First-principles data

Compound	Symmetry	Case	Theory	Remark	Result
adsorbed HCl on Si-terminated tetragonal WSi2(112)	-	-	optB88-vdW//rev-vdW-DF2	the same calculation in rev-vdW-DF2 missed its lab check	adsorption energy (negative if bound) -0.30 eV
solution-phase equilibrium C2F3O2⁻ + [Co(H2O)6]²⁺ ⇌ [Co(C2F3O2)(H2O)5]⁺ + H2O (solvent: water)	-	ligand, in any protonation state: trifluoroacetate	ωB97M-V/C-PCM//B3LYP-D4 with no outer waters	the same calculation in ωB97M-V/SMD missed its lab check	log10 of the binding constant at 25 °C 5.5
Pd2Si	P-62m	O migration by the interstitial mechanism, at the highest saddle for diffusion in three dimensions, O next to 1 Si and 1 Pd	r²SCAN	-	shortest O-Si distance 1.63 Å; shortest O-Pd distance 2.08 Å; distance of O from the nearest ideal Si site 1.48 Å
*CH2CCHCCH2 → *CH2CCHCCH + *H on theta-CuAl2(001) (Al-terminated)	-	-	rev-vdW-DF2	not checked against measurements	reaction energy (each species adsorbed separately) 0.70 eV
pristine GaAs(110)	-	O atom (bonded to H and C; donating an H bond to O) of intact adsorbed acetylacetone (enol), coverage 0.74 per nm²	r2SCAN+rVV10	-	bond length O-H 1.00 Å; bond length O-C 1.31 Å; hydrogen-bond length from H to its acceptor (donated to O) 1.64 Å; height above the adsorbate-free surface's top heavy atom 2.2 Å
dissociation of CHNH2* into CNH2* and H* on N-terminated ε-TaN(10-11)	-	-	harmonic transition-state theory on r2SCAN+rVV10//rev-vdW-DF2	the same calculation in rev-vdW-DF2 missed its lab check on barriers	log10 of the forward rate constant in s⁻¹ (200 °C) 3.6; log10 of the forward rate constant in s⁻¹ (300 °C) 5.3; log10 of the forward rate constant in s⁻¹ (400 °C) 6.4; log10 of the backward rate constant in s⁻¹ (300 °C, per site at unit coverages) 1.6
N in place of one Al atom 4.2 Å below the Al/Ru-terminated RuAl(110) surface	-	N relaxes off the site	BEEF-vdW on rescaled rev-vdW-DF2 geometries	the same calculation in rev-vdW-DF2 missed its lab check on pure metals	substitution energy (N taken from gaseous NH3 minus 3/2 H2, Al returned to solid Al) 4.72 eV
SiC	P63mc	S on C's site at the single Shockley stacking fault (4,2) on (0001), 6H polytype, Zhdanov numbers counted towards the Si face, charge 0	PBEsol on r2SCAN geometries	not checked against measurements; the charge may not stay on the guest; a lower structure may be missing	segregation energy (on the site nearest the fault plane, negative if bound) -0.056 eV; segregation energy (on the lowest site near the fault, negative if bound) -0.391 eV
single Cu adatom at a densely packed step edge of Rh(100)	-	-	r2SCAN+rVV10	this method missed its lab check on metal adatoms; the program warned about an electronic state; the slab's magnetism may be an artefact	adsorption energy at the step's foot, from the free atom (negative if bound) -4.322 eV
YSi	Cmcm, no. 63	Si_Y-V_Y pair	PBEsol + transition-state theory with r2SCAN vibrations	the same calculation in r2SCAN missed its lab check on diffusion in compounds; a lower path may exist	log10 of the defect's own diffusion coefficient in cm²/s at 300 °C (along c) -16.5
Sr-doped monoclinic Hf0.5Zr0.5O2 (P21/c) with Sr on 3.12% of cation sites and charge-compensating vacancies on 1.56% of O sites	-	clamped to the polar phase's (001) plane at +1% biaxial strain, in its own lowest orientation, one quasi-random Zr16Hf15SrO63 cell	r2SCAN+rVV10	-	effective coordination number of Sr 5.7; mean bond length of Sr 2.405 Å; effective coordination number of Hf 6.7; mean bond length of Hf 2.131 Å; effective coordination number of Zr 6.6; mean bond length of Zr 2.146 Å
NiAl	Pm-3m, no. 221	In(Ni)	RPBE + defect scattering theory	not checked against measurements; may not be converged with the cell's size	residual resistivity in the dilute limit 1.96 μΩ cm per at.%
0.5 ML O(3-fold hollow)/Mo(110)-(2×1)	-	surface Mo atom (bonded to H, 2 O and 10 Mo; 1.1 Å below the adsorbate-free surface's top heavy atom) beside reacted SiH3(NiPr2) (split into C6H16NSi (on O) and H (on Mo)), coverage 0.89 per nm²	r2SCAN on r2SCAN+rVV10 geometries	other products may be lower	Bader charge of Mo (ground state) 0.61 e; Bader charge of Mo (with the core hole, counting its charge) 0.15 e
Si(OEt)4 adsorbed on bare Si(100), with buckled dimers (p(2×2))	-	coverage 0.85 per nm², intact	r2SCAN+rVV10	at best metastable, as a reacted form is lower in r2SCAN+rVV10	shortest bond from adsorbate O to surface Si 1.87 Å; largest change in Si-O bond length on adsorption 0.096 Å; largest change in C-O bond length on adsorption 0.074 Å; largest change in C-C bond length on adsorption -0.012 Å
fluorinated rutile SnO2(110) (9.3 F/nm²)	-	reaction Sn* + F* + SiH4(g) → SnH* + SiH3F(g) at a top Sn atom (originally bonded to 5 O and 1 F), 1.29 nm² cell	RPBE//r2SCAN+rVV10	not checked against measurements; a state may be metastable; sensitive to the slab's thickness	reaction energy of the ligand's uptake -0.72 eV
organosilicate glass (SiCOH) with CH3/Si = 2/3 (Si27C18O45H54 model)	-	reaction Si-CH3 + H2S → Si-SH + CH4 of one molecule with one Si-CH3 bond, at one 1.83 Å bond picked as typical, with the attacked Si bonded to 3 O and 1 C, and the leaving C to 3 H and 1 Si at angles of 109°, 110° and 113° to the bond	r2SCAN+rVV10	not checked against measurements; the glass is a bond-switching model	energy of the molecule beside the bond before it reacts (relative to the free gas and the empty glass) -0.42 eV
alpha-cristobalite SiO2 (101) surface carrying 4.9 × 10¹⁴ single silanols/cm²	-	band of the symmetric Hf-O stretch of O bonded to two Hf (mixed with the skeletal bend at Hf bonded to three Cl and two O; one mode per cell) at the reacting site after the step Hf-O-H* + HfCl4 → Hf-O-HfCl3* + HCl (earlier: HfCl4 binds at O-H and loses Cl as HCl, then H2O replaces the grafted group's Cl with OH, releasing HCl (three times)), 1.6 nm² cell	r2SCAN+rVV10	the product may have lower forms; less sure, as it couples to atoms that were held	share of the named motion in the band 30 %
Au	Fm-3m, no. 225	O(i), under 1 bar each of H2O and H2, if no compound forms	PBEsol on rescaled r2SCAN geometries	the same calculation in r2SCAN missed its lab check on heats of solution	log10 of the solubility in O atoms per host atom (100 °C) -52.8; log10 of the solubility in O atoms per host atom (400 °C) -30.0; log10 of the solubility in O atoms per host atom (800 °C) -19.3
OH-terminated m-ZrO2(-111) (4.5 bridging OH nm⁻²)	-	Cl atom (bonded to Zr of the surface; accepting an H bond from O; one of 2 alike) of reacted SiH2Cl2 (split into SiH2 (on O) and 2 × Cl (on Zr)), coverage 0.75 per nm²	r2SCAN ΔSCF on r2SCAN+rVV10 geometries	its lab check passed, but had no case like this; other products may be lower	core-level Cl 2p3/2 binding energy (from the vacuum level of the adsorbate-free surface, calibrated to one measured line) 202.25 eV
ZB InP	-	O(P), net spin 0 μB at charge +1 and 1 μB at charge 0	r2SCAN + one-dimensional multiphonon theory with HSE06 coupling	such values missed their lab check badly, and real capture can be far faster	direct multiphonon capture cross-section at 300 K (electron capture at charge +1) 2.3e-13 cm²
HfO2	P21/c	(001) surface, baddeleyite structure, axes a < b < c, β = 100°, 15.6 Å slab, relaxed in the 1×1 cell, cut between atomic planes 0.21 Å apart, with O outermost on both sides, for the outermost O atom	r²SCAN	-	outward displacement from the bulk site -0.13 Å; lateral displacement from the bulk site 0.49 Å; Bader charge -1.26 e; shortest O-Hf distance 1.988 Å
e + RhI(CO)2 → I + Rh(CO)2+ + 2e (dissociative ionization, gas phase)	-	-	PBE0-D3(BJ)//ωB97X-D3(BJ)	not checked against measurements; a ground state's spin is unsure	thermochemical threshold energy at 0 K 10.52 eV
W(110) (clean surface)	-	reaction C4H7O* → C3H7* + CO* at a full inhibitor layer of butanoic acid (bound by nPrCOOH → C4H7O* + O* + ½ H2; 4.0 per nm²), 1.48 nm² cell	r2SCAN+rVV10	this method missed its lab check on layers' densities and losses	activation barrier 1.83 eV
D022-TiGa3	-	r2SCAN structure	LAK + Boltzmann transport with a constant mean free path	the same calculation in r2SCAN missed its lab check; a component's sign depends on the scattering that is assumed	ordinary weak-field Hall coefficient at 295 K (negative if electron-like) (field along a) 2.04 ×10⁻¹⁰ m³/C; ordinary weak-field Hall coefficient at 295 K (negative if electron-like) (field along c) 2.58 ×10⁻¹⁰ m³/C; ordinary weak-field Hall coefficient at 295 K (negative if electron-like) (averaged over directions) 2.22 ×10⁻¹⁰ m³/C